Calculated properties

Q: What does HSE06 give for the Rh-Pt-Au-Zn compound Rh3Pt3Au2Zn4 (#139) (-2.4% uniaxial strain along [001], other dimensions held)?
A: The near-Fermi-level density of states (DOS, window half-width ≈ 0.4 eV) is 0.442 states/eV per atom, the strain-induced change in total energy is 6.129 meV atom⁻¹ and the stress along the uniaxial loading direction (positive for tension) is -5.558 GPa.